orthorhombic TiAgB (titanium silver boride) in Cmcm, #63, +2.4% biaxial strain in the (100) plane by DFT (r2SCAN) -> maximum first-shell bond length around boron 1.789 Å, out-of-plane strain normal to (100) -2.392 %
tetragonal SrMgAl3 intermetallic in I-4m2, #119 by hybrid DFT (HSE06) (remark: doubtful: it includes the strain energy of another functional's geometry) -> ΔH_f -0.2 eV atom⁻¹
trigonal ordered ZnS0.25Se0.75 in P3m1, #156, -0.5% biaxial strain in the (0001) plane by Stillinger-Weber (force field) -> ΔE vs. the undeformed cell 0.426 meV/atom, ⟨σ_∥⟩ (tension positive) -0.627 GPa
α-cristobalite SiO2 in P41212, #92, -1% biaxial strain in the (110) plane by Tersoff (force field) -> ΔE vs. the undeformed cell 0.655 meV/atom, ⟨σ_∥⟩ (tension positive) -0.689 GPa
tetragonal Rh2PdZn3 intermetallic in P4/mmm, #123, -0.5% biaxial strain in the (100) plane by r²SCAN+D3(BJ)-ATM -> V/N 13 Å³/atom
Sn4S2SeTe in I-4m2, at 1.5 GPa by BLYP -> computed band-gap energy 0.0 eV
tetragonal Ta3In intermetallic in P4/mmm, #123 by DFT-PBEsol (remark: without LO-TO splitting) -> highest-frequency Γ mode without LO–TO splitting 184 cm⁻¹
hexagonal PCl3 in P63, #173 by DFT (LDA) -> V/N 25 Å³/atom
trigonal In4B2As3Sb3 in P3m1, #156 by PET-OMat-S (machine-learned potential) -> min. optical phonon freq. at Γ (imag. as negative) 23.58 cm⁻¹
tetragonal Zr8Pd intermetallic in I4/mmm, #139 by PET-MAD-S 1.6 (machine-learned potential) -> ΔH_f -0.1 eV atom⁻¹
MgGa2Se2Te2 in C2, -1% biaxial strain in the (100) plane by DFT (r2SCAN) -> a-axis length 8.378 Å, b lattice parameter 11.11 Å, c-axis length 5.883 Å, ρ_calc 4.750 g/cm³, average nearest-neighbor distance ⟨d_NN⟩ 2.508 Å, minimum distance from Mg to its nearest neighbors 2.602 Å
cubic PbSi7C8 in F-43m, #216 by PET-OMAD-S (machine-learned potential) -> ΔH_f 0.1 eV atom⁻¹
tetragonal ZrAgGa2 intermetallic in P4/mmm, #123, -1.5% biaxial strain in the (001) plane by DFT-PBEsol -> computed band-gap energy 0.0 eV
trigonal ordered In0.5Al0.5MoO4 in P-3m1, #164 by DFT-PBEsol -> ΔH_f -2.1 eV atom⁻¹
monoclinic Ga2InBAs2P2 in Cm, #8 by r²SCAN+D3(BJ)-ATM+SOC -> hole eff. mass (directional harmonic avg.) 0.173 m_e, ΔH_mix relative to InGa2BAs4 (Cm) and InGa2BP4 (Cm) -3.371 meV/atom
chalcopyrite MgSiN2 in I-42d, #122, at 20 GPa by DFT (r2SCAN) -> V/N 10 Å³/atom
orthorhombic SnBePAs in I212121, #24 by PET-OMAD-S (machine-learned potential) (remark: without LO-TO splitting) -> highest-frequency Γ mode without LO–TO splitting 562 cm⁻¹
α′-Ag3In in Pm-3m, +3.6% shear strain between [110] and [001] by DFT (r2SCAN) (remark: doubtful) -> ΔE vs. the undeformed cell 0.874 meV/atom
rhombohedral RbCeS2 (rubidium cerium sulfide) in R-3m, #166, -1.2% uniaxial strain along [1-100] by PBEsol+SOC -> maximum local spin moment 0.864 μB, maximum absolute m_orb over all atomic sites 0.689 μB
monoclinic W3Pt intermetallic in P2/m, #10 by DFT-PBEsol -> V/N 16 Å³/atom
tetragonal B2AsN in P-4m2, #115, +0.5% biaxial strain in the (001) plane by rev-vdW-DF2 -> min. optical phonon freq. at Γ (imag. as negative) 313.2 cm⁻¹
SiSe2 in I-42d, at 6 GPa by DFT-PBEsol -> min. optical phonon freq. at Γ (imag. as negative) 81.78 cm⁻¹, Tr(κ_L)/3 at room temperature 5.383 W m⁻¹ K⁻¹, phonon thermal conductivity perpendicular to the c-axis at room temperature 4.668 W m⁻¹ K⁻¹, c-axis component of the lattice thermal conductivity tensor at room temperature 6.814 W m⁻¹ K⁻¹, average lattice thermal conductivity of the isotopically pure crystal at room temperature 5.667 W m⁻¹ K⁻¹
trigonal Cs2AgRhH6 (cesium silver rhodium hydride) in P-3m1, #164 by DFT (r2SCAN) -> ΔH_f -0.3 eV atom⁻¹
Mg2SSe in I41/amd, at 2 GPa by DFT-PBEsol -> V/N 18 Å³/atom
tetragonal ZrAuZn2 intermetallic in P4/mmm, #123 by OFR2 -> V/N 17 Å³/atom
monoclinic ordered InGa0.5Al0.5Sb0.5As2.5 in Cm, #8, +4.5% uniaxial strain along [001], other dimensions held by SevenNet-0 (machine-learned potential) (remark: without LO-TO splitting) -> highest-frequency Γ mode without LO–TO splitting 282 cm⁻¹
orthorhombic SrLaFe intermetallic in Cmcm, #63 by DFT (r2SCAN) -> magnetic moment 0.6 Bohr magnetons per atom
rhombohedral ordered Mg0.4Zn0.6S0.2Se0.8 in R3m, #160 by TASK -> computed band-gap energy 3.2 eV
rhombohedral PtTe (platinum telluride) in R-3m, #166, -2.4% uniaxial strain along [1-100] by N12-SX -> N(E) within ~0.2 eV of E_F 0.375 states/eV per atom, average electron speed at the Fermi level 9.504 10⁵ m/s
monoclinic ordered MgYCuAs1.5P0.5 in Cm, #8 by MACE-MPA-0 (machine-learned potential) -> bulk modulus 62 GPa
cubic Li2CdSn intermetallic in F-43m, #216 by DFT (r2SCAN) (remark: without LO-TO splitting) -> highest-frequency Γ mode without LO–TO splitting 283 cm⁻¹
Ti2Pt2S3Se5 in Pm, +2.25% uniaxial strain along [001] by SCAN+rVV10 (remark: doubtful: so small a gap may close between the k-points) -> computed band-gap energy 0.0 eV